Formula, Symmetry, System, Theory, Remark, Result
(101) surface of α-cristobalite SiO₂ with 4.9 Q³ silanols/nm², -, "band of the Si-O stretch of O bonded to Mo and Si (mixed with the bend of OH bonded to Si; one mode per cell) at the reacting site before the step O-Mo(NMe2)3* → O-MoH(NMe2)2* + MeN=CH2 (earlier: Mo(NMe2)4 binds at O-H and loses NMe2 as HNMe2), 1.6 nm² cell", rev-vdW-DF2, -, mean length of the stretching bonds 1.610 Å
ferroelectric orthorhombic HfO₂, -, "La_Hf defect, net spin 1 μB at charge 0 and 0 μB at charge -1", HISS, "the same atoms are lower as another defect; from an extrapolated curve; such barriers missed their lab check, and real ones can be far lower", classical capture barrier from the configuration-coordinate curves (electron capture at charge 0) 1.90 eV
the second transition state in the aqueous cleavage of the Zr-O bond of ZrF3-OZr(OH)3 (a cluster model of ZrO2) by H2O2 (keeping its O-O bond), -, "3 further explicit waters, etchant at 1 mol/L, a path on which the metal first binds the new group; at this point: H transfer", ωB97M-V/SMD//B3LYP-D4, -, Zr-O Wiberg bond order (bond to the leaving group) 0.45
GaN, -, "Mo_Ga defect, charge +2, spin 1/2, about Cs symmetry, nucleus: N with 1 Mo at 1.93 Å and 3 Ga at 2.03 Å, 1.93 Å from the atom with the most spin", r2SCAN on HSE06 geometries, in a test radical the isotropic part was over 25% off the all-electron value, isotropic ¹⁴N hyperfine coupling a 0.19 MHz; axial ¹⁴N hyperfine coupling b (A∥ = a + 2b) 2.59 MHz
bare amorphous InGaZnO₄ substrate, -, "surface Ga atom (bonded to 3 O, and to N of the adsorbate; 1.1 Å below the adsorbate-free surface's top heavy atom) beside the adsorbed product of the step Hf(NMe2)3* → Hf(NMe2)2* + NMe2* (earlier: Hf(NMe2)4 dissociates at its bond to NMe2), coverage 0.86 per nm²", PBEsol ΔSCF on r2SCAN+rVV10 geometries, "its lab check passed, but had no case like this; one small patch, and a learned potential made the glass; the product may have lower forms", core-level Ga 2p3/2 binding-energy shift (relative to the substrate's own line) 0.04 eV
a Ge dangling bond (backed by three Ge) near the interface of GeO2 on Ge(001) (model 2), -, "2.3 Å into the Ge from interface 1, total charge 0, reaction: Ge• + H2 → Ge-H + H", LC-ωPBE, one path at one site in one model; not checked against measurements, reaction energy from separated reactants to separated products 1.18 eV
Si, Fd-3m, "N on Si's site at the extrinsic stacking fault on (111), charge 0, with its carrier, as in a heavily doped crystal", PBEsol on rescaled r2SCAN geometries (VASP), not checked against measurements, "segregation energy (on the site nearest the fault plane, negative if bound) -0.052 eV; segregation energy (on the lowest site near the fault, negative if bound) -0.064 eV"
NiSi₂, #225, "fluorite-type structure, in tension along [111], other stresses relaxed", DFT-r2SCAN, past the first instability in r2SCAN, "transverse strain (along [1-10], at 27.5% tensile strain) -5.7 %; transverse strain (along [1-10], at 30% tensile strain) -6.3 %; transverse strain (along [1-10], at 32.5% tensile strain) -7.2 %"